Simulation summary

We ran DFT-LDA on an antiparallel bilayer of CdI2-type ZnBr2 midway between AbC AcB and AbC BaC stacking (atomic planes listed from the bottom, A/B/C for anions and a/b/c for cations) (remark: not checked against measurements) and found that its E − E(AbC AcB) is 10.33 meV per unit cell and its interlayer distance between facing atomic planes is 3.252 Å.

When an antiparallel bilayer of CdI2-type ZnBr2 on SnS2 midway between AbC AcB and AbC BaC stacking (anion positions in capital letters, lowest plane first, strained to remove the lattice mismatch) is calculated with optB86b-vdW (remark: not checked against measurements; sensitive to the choice of valence shells), the E − E(AbC AcB) is 14.59 meV per unit cell and the interlayer distance between facing atomic planes is 3.245 Å.

When a bilayer of ZrSSe (S-Zr-Se from the bottom) on HfSe2 with its upper layer shifted 5/6 of the cell's long diagonal from AbC CbA stacking (sites lettered from the bottom, anions in capitals, strained to a common lattice, AbC AcB is at 1/3) is calculated with r²SCAN+rVV10 (remark: not checked against measurements), the E − E(AbC AcB) is 37.23 meV per unit cell, the interlayer distance between facing atomic planes is 3.420 Å and the Δφ (electrostatic potential in vacuum, above minus below) is -111.5 mV.